Computed values

Calculations on O on Si's site in diamond cubic Si in Fd-3m (charge +1, C2v symmetry, local vibrational mode: the highest of 2, an asymmetric Si-O-Si stretch) with HSE06 at r²SCAN's lattice yield a harmonic frequency calculated in the 64-atom host supercell with one k-point of 781 1/cm. Calculations on the reaction Si-O + H2O → Si-OH + H-O of one molecule with one Si-O bond in densified amorphous SiO2 (lowest found in a search over such bonds) with r²SCAN+rVV10 (remark: this method missed its lab check on reaction energies; the glass is a bond-switching model) yield a reaction energy ΔE referenced to the isolated molecule and the bare glass, negative if favorable of -0.90 eV. With transition-state theory on r²SCAN+rVV10, we obtain for the reaction N-H* + MoCl5 → N-MoCl4* + HCl on NH-functionalized TiN(111) with all sites of the next N plane taken by NH (0.93 nm² cell, gas at 10 Pa) (remark: this method missed its lab check on sticking probabilities; a lower path may exist; crowded by its periodic images; the adsorbed molecule is an ion) a log10 of the site-normalized net reaction rate in s⁻¹ at 150 °C, with competing channels neglected of -4.3, a log10 of the site-normalized net reaction rate in s⁻¹ at 250 °C, with competing channels neglected of -1.2, a log10 of the site-normalized net reaction rate in s⁻¹ at 350 °C, with competing channels neglected of 0.9 and a log10 of the site-normalized net reaction rate in s⁻¹ at 450 °C, with competing channels neglected of 2.4. Calculations on the reaction Ru(tmm)(CO)3* + O* → Ru(tmm)(CO)2* + CO2* on Ru(10-11) (tmm: trimethylenemethane) with harmonic transition-state theory on optB88-vdW//rev-vdW-DF2 (remark: the same calculation in rev-vdW-DF2 missed its lab check on barriers; only an estimate, as no saddle converged) yield a log10(kf/s⁻¹) at 200 °C, per site at unit coverages of -5.9, a log10(kf/s⁻¹) at 300 °C, per site at unit coverages of -2.5, a log10(kf/s⁻¹) at 400 °C, per site at unit coverages of -0.1 and a log10 of the backward rate constant in site⁻¹ s⁻¹ at 300 °C and unit coverages of 0.9. With HISS, we obtain for interstitial O in amorphous InGaZnO4 (at a site where it rests at charge 0 as a peroxide ion, with O bonded to Zn at 1.94 Å, In at 2.19 Å, and O bonded to In at 2.16 Å, In at 2.20 Å, In at 2.30 Å) (remark: a learned potential made the glass; not checked against measurements, and a related check on crystals missed; a single hole may be bound too weakly; one site in one model) an effective two-electron correlation energy (U_eff) of -0.55 eV. With r²SCAN on HSE06 geometries, we obtain for O on N's site next to a vacancy of Ga in wurtzite GaN in P63mc (charge -1, spin 1/2, about C1 symmetry, nucleus: Ga with 4 N at 1.92 to 1.96 Å, 1.92 Å from the atom with the most spin) (remark: the isotropic part lacks core polarization; in a test radical the isotropic part was over 25% off the all-electron value) an isotropic hyperfine parameter a(⁶⁹Ga) of -100 MHz and a Ga-69 dipolar hyperfine constant A_dip (A∥ = A_iso + 2A_dip) of 1.09 MHz. Calculations on gaseous SiMe3Et with PBE0-D3(BJ) yield an electric dipole moment of 0.08 D, a HOMO level of -7.80 eV, a computed HOMO-LUMO energy gap of 7.56 eV, a zero-point vibrational energy of 462.2 kJ/mol, a standard molar entropy at 298 K of 405 J/(mol K) and a harmonic frequency of the mode with the highest IR intensity of 852 1/cm. Calculations on F-43m InP containing 3.1×10²⁰ cm⁻³ of Sn_In defects (1.56% of In sites) (periodic array of neutral dopants, at the undoped r2SCAN+rVV10 lattice, no spin-orbit coupling) with r2SCAN (remark: the same calculation in HSE06 missed its lab check; the band is ill-defined at some k-points; the sampled k-points may miss some valleys) yield an electron Drude effective mass of 0.249 m_e and an unscreened plasma frequency of 1.30 eV. Calculations on Hg on Hf's site in monoclinic HfO2 in P21/c (charge -2, atom: O with 2 Hf at 1.96 to 2.05 Å and 1 Hg at 2.22 Å, 2.2 Å from the defect) with r2SCAN yield a net Bader charge on O in the ground state of -1.22 e and an O Bader charge variation ΔQ with respect to the perfect lattice of 0.07 e. Calculations on the reaction N-H* + HfCp(NMe2)3 → N-Hf(C5H5)(NMe2)2* + HNMe2 (HfCp(NMe2)3 = (cyclopentadienyl)tris(dimethylamido)hafnium) at a full inhibitor layer of CF3COOH (bound by CF3COOH + NH2* → C2O2F3* + NH3; 3.4 per nm²), less one molecule per cell, on non-crystalline Si3N4 with 4.3 surface NH2 and 4.3 surface NH per square nanometer (1.16 nm² cell, gas at 10 Pa) with transition-state theory on ωB97M-V//r²SCAN+rVV10 (remark: not checked against measurements; an unconfirmed saddle; its edge-sharing tetrahedra may be unusually reactive; one patch of a glass that a learned potential made; the slab has a lower form; with estimated vibrations) yield an Arrhenius Ea of the reaction from the adsorbed state at 250 °C of 1.42 eV, a decadic logarithm of the rate coefficient in s⁻¹ for reaction out of the adsorbed state at 250 °C of -4.9, a lg(k_rev/s⁻¹), T = 250 °C of 10.7 and a decadic logarithm of the reaction probability per incident molecule at 250 °C of -14.4. Calculations on cubic rocksalt (B1) AlN doped with zirconium on 18.8% of the cation sites, charge-balanced by vacancies on 6.25% of the cation sites (stress-free, one quasi-random Al36Zr9N48 cell) with HSE06 on r²SCAN+rVV10 geometries (remark: the same calculation in r2SCAN+rVV10 missed its lab check) yield an energy relative to the wurtzite phase of 174.8 meV per formula unit. With PBEsol on r²SCAN geometries, we obtain for a single interstitial Li atom in a-AlN (charge +1, mean over cells) (remark: not checked against measurements; a learned potential made the glass) an overall barrier to travel 10 Å from the most stable position of 1.91 eV. Calculations on Cu on the Sc site at the Σ5 (310)[001] symmetric tilt grain boundary of L1_2 Al3Sc (1.89 solute atoms per nm²) with r2SCAN yield a shortest copper-aluminum distance of 2.44 Å, a shortest copper-scandium distance of 2.89 Å and an extra boundary-normal displacement of the grains compared with the clean boundary (positive = expansion) of 0.00 Å. With r²SCAN-D4//ωB97X-D3(BJ), we obtain for the gas-phase ion-pair formation e⁻ + nHexNH2 → CH3CH2CH2CH2CH2CH2NH⁺ (rearranged) + H⁻ + e⁻ (parent molecule: hexylamine) (remark: not checked against measurements) a 0 K thermochemical threshold energy of 8.55 eV. With rev-vdW-DF2, we obtain for SiI2N(C(CH3)(NCH3))(CH3) adsorbed on the mixed Co/Si-terminated CoSi2(110) surface (remark: some starts fell apart, so it may be short-lived) a shortest N–Si bond length between adsorbate and surface of 1.91 Å, a shortest Si–Co bond length between adsorbate and surface of 2.17 Å, a shortest bond from adsorbate Si to surface Si of 2.83 Å, a shortest I–Co bond length between adsorbate and surface of 2.67 Å, a maximum C–N bond distance in the adsorbate of 1.47 Å and an internal C-C bond length of the adsorbate of 1.50 Å. Calculations on the reaction FeCl(CO)3(g) + e⁻ → Fe(CO)3⁻(g) + Cl(g) with r²SCAN-D4//ωB97X-D3(BJ) (remark: not checked against measurements; a ground state's spin is unsure) yield a 0 K thermochemical threshold energy of 1.53 eV. With HSE06, we obtain for a-In-Ga-O (In:Ga = 1:2) containing an O_i defect (at a site where it rests at charge 0 as a peroxide ion, with O bonded to Ga at 1.90 Å, Ga at 2.05 Å, and O bonded to Ga at 1.97 Å, Ga at 2.01 Å) (remark: a learned potential made the glass; not checked against measurements, and a related check on crystals missed; one site in one model; includes a lasting rearrangement of the glass) a (0/2-) thermodynamic transition level above the valence band edge of 1.69 eV. Calculations on fcc Rh(110) surface with one Cl adatom per surface cell (123 Å² surface cell) with r2SCAN yield a mean length of the Rh–Cl bonds joining the added atoms to the substrate of 2.37 Å. Calculations on surface decomposition of CH3NCCH2* to CH2CNCH2* + H* on the Si termination of NiSi2(111) with harmonic transition-state theory on optB88-vdW//rev-vdW-DF2 (remark: the same calculation in rev-vdW-DF2 missed its lab check on barriers) yield a log10 of the rate constant of the forward reaction in s⁻¹ at 200 °C of 1.5, a log10 of the rate constant of the forward reaction in s⁻¹ at 300 °C of 3.4, a log10 of the rate constant of the forward reaction in s⁻¹ at 400 °C of 4.8, a log10 of the backward rate constant in site⁻¹ s⁻¹ at 300 °C and unit coverages of 8.9 and a reactive sticking coefficient at 300 °C (log10) of 0.0. Calculations on CHBr3 → CHBr2 + Br (gas phase) with B2GP-PLYP-D3(BJ)//ωB97X-D3(BJ) (remark: not checked against measurements) yield an energy required to break the bond at T = 0 K of 2.50 eV. Calculations on the gas-phase ligand exchange Cu(iPr-amd) + Al(CH3)3 → Cu(CH3) + Al(iPr-amd)(CH3)2 (iPr-amd: N,N'-diisopropylacetamidinate) with PBE0-D3(BJ)//ωB97X-D3(BJ) (remark: not checked against measurements) yield a heat of reaction ΔH at 298 K of -128.5 kJ/mol. Calculations on an ordered monolayer of the thiol C12H26S (R-SH → RS* + H*, R = dodecyl, H* on a surface anion) on bare wurtzite ZnO(10-10) (3.98 molecules per nm², 2 per cell) with r²SCAN+rVV10 on rev-vdW-DF2 geometries (remark: this kind of calculation missed its lab check; such changes were mostly too negative) yield a ΔWF upon coating (vacuum-level offset, band bending not included) of -0.64 eV. Calculations on a freestanding (110) thin film (t = 3.04 nm) of elemental tantalum (Ta) in Im-3m (13 atomic layers, 300 K, current along [1-1-1]) with PBEsol + non-self-consistent spin-orbit coupling on rescaled r²SCAN geometries (remark: not checked against measurements; a lower magnetic state may have been missed) yield a ballistic conductance per unit width G/W of 54.6 G₀/nm, a ballistic conductance normalised to cross-sectional area of 1.40 ×10¹⁵ S/m², an area-normalized ballistic conductance relative to bulk of 0.773 and a bulk-normalized conductivity (CRTA, same τ as bulk) of 0.627. Calculations on one He atom in fluorine-doped silicate glass (SiOF) with 7 at% F (Si36F8O68 supercell) (at one cell's bottleneck, in a ring of 12 Si and 12 O atoms, centred 2.53 Å from the nearest atom of the undisturbed glass, closest contact He to O 2.60 Å) with rev-vdW-DF2 on r²SCAN+rVV10 geometries (remark: not checked against measurements; the glass is a bond-switching model) yield an overall permeation barrier along the optimal minimum-energy path (MEP) through the glass, referenced to the isolated gas species of 0.04 eV and an Ea for diffusion (highest transition state on the easiest route through the glass vs. the most stable site) of 0.09 eV. With r²SCAN + T-matrix and Boltzmann transport, we obtain for a selenium dopant on a carbon site in 3C-carborundum in F-43m (charge +2, no free-carrier scattering) (remark: this method missed its lab check on dopants that give free carriers; the defect's scattering is probably a little low; may not be converged in the phonon mesh) a defect concentration nd that lowers κL by 10% at 300 K of 2.6e+18 per cm³ and a defect concentration nd that lowers κL by 50% at 300 K of 6.2e+19 per cm³. With LAK with a full core hole on r²SCAN geometries, we obtain for an O atom (neighbours In at 2.13 Å (which has 6 O), In at 2.16 Å (6 O), In at 2.16 Å (6 O), In at 2.18 Å (6 O)) in amorphous In-Ga-O with In:Ga = 3:1 (defect-free, quenched sample 1, 1 eV broadening, energy scale calibrated to ZnO's measured peak) (remark: not checked against measurements; a learned potential made the glass) a maximum cross-section σ_max of the 1st of 2 O K-edge absorption peaks of 1.23 Mb and a maximum cross-section σ_max of O K-edge absorption peak 2 of 2 of 0.94 Mb. Calculations on the reaction Si-C + HF → Si-F + H-C of one molecule with one Si-C bond in amorphous SiC:H dielectric whose H atomic fraction is 42% (represented by Si40C44H60) (at one 1.9 Å bond picked for a low transition state, with the attacked Si bonded to 4 C, and the leaving C to 4 Si at angles of 86°, 121° and 122° to the bond, at the transition state) with r²SCAN+rVV10 (remark: the glass is a bond-switching model) yield a net charge on the attacked Si by Bader partitioning of 2.77 e, a Bader effective charge of the departing C atom of -2.49 e, a partial charge (Bader) on the molecule's F of -0.80 e and a Bader charge q(H) of the transferred atom of 0.38 e. Calculations on gaseous LiBr⁺ (doublet, cation of: lithium bromide) with ωB97X-D3(BJ) yield a net atomic charge of lithium in the Hirshfeld scheme of 0.75 e, a net atomic charge of bromine in the Hirshfeld scheme of 0.25 e, a Hirshfeld spin on Li of 0.02 and a Hirshfeld spin on Br of 0.98. With rev-vdW-DF2, we obtain for Mo(CH3NCH2)(N(CH3)2) adsorbed on Si-terminated tetragonal MoSi2(112) a shortest Mo–Si bond length between adsorbate and surface of 2.49 Å, a shortest bond from adsorbate Mo to surface Mo of 3.14 Å, a shortest N–Si bond length between adsorbate and surface of 1.83 Å, a Mo-C bond length of the adsorbed species of 2.21 Å, a maximum Mo–N bond distance in the adsorbate of 2.34 Å and a maximum C–N bond distance in the adsorbate of 1.48 Å. With detailed balance with unit sticking on rev-vdW-DF2, we obtain for CH3CH2CH2CH3 adsorbed on Al/Ni-terminated NiAl(110) (remark: this method missed its lab check on binding energies) a lg(k_des/s⁻¹) at T = 200 °C of 12.1, a lg(k_des/s⁻¹) at T = 300 °C of 12.6 and a lg(k_des/s⁻¹) at T = 400 °C of 12.9. With r²SCAN+rVV10, we obtain for wurtzite Al0.67Sc0.33N with 6.25% Mg on the cation sublattice compensated by V_N on 2.08% of N sites (stress-free, one quasi-random Al29Sc16Mg3N47 cell, uniform polarization reversal through the layered hexagonal structure) a volume per cation site at the transition state of 22.43 Å3, a saddle-point c/a ratio of 1.301 and a computed electronic band gap (at the transition state) of 0.69 eV. Calculations on Y-doped polar orthorhombic HfO2 (Pca2₁) with Y on 6.25% of cation sites and charge-compensating vacancies on 1.56% of O sites ((111) film at +2% biaxial strain, one quasi-random Hf30Y2O63 cell, single domain, axis 1 the long one and 3 along the polarization as counted from fluorite) with PBEsol (remark: not checked against measurements) yield an elastic stiffness C11 of 292 GPa, an elastic stiffness C22 of 361 GPa, an elastic stiffness C33 of 362 GPa, an elastic stiffness C23 of 111 GPa, an elastic stiffness C13 of 81 GPa and an elastic stiffness C12 of 107 GPa.